PBEsol on r2SCAN geometries predicts that niobium in place of an tantalum atom in amorphous Cu₅₀Ta₅₀ (mean over sites) (remark: the same calculation in r2SCAN missed its lab check; a learned potential made the glass; only 2 sites gave a value; sites were chosen for an easy hop of the host's atom) has an excess activation energy of vacancy-mediated hopping over Ta's own (hop barrier difference less vacancy binding) of -0.07 eV.
RPBE on r2SCAN geometries predicts that palladium in place of an tantalum atom in amorphous Ta₄N₅ (mean over sites) (remark: not checked against measurements; a learned potential made the glass; some hops differ from the host atom's; only 1 site gave a value; sites were chosen for an easy hop of the host's atom) has an excess activation energy of vacancy-mediated hopping over Ta's own (hop barrier difference less vacancy binding) of 0.16 eV.